Computed values

The (010) facet of NaNpO$_2$(CO$_3$) (No. 31) (terminated by NaO$_2$ over O) was studied in r²SCAN, where its E$_{SS}$ − E$_V$ (filled surface states) equals 0.36 eV, its offset of the empty surface band minimum below the bulk CBM equals 0.54 eV and its mean of the two principal surface stresses (tension positive) equals -0.4 N/m.
Within r2SCAN with HSE06 band edges, a Mg dopant on a Li site in Li$_8$PbO$_6$ (No. 148) (growth environment most conducive to this defect, lattice site 6c (0, 0, 0.35)) (remark: further charges may be stable) is found to have a formation energy with the Fermi level at midgap of 0.17 eV.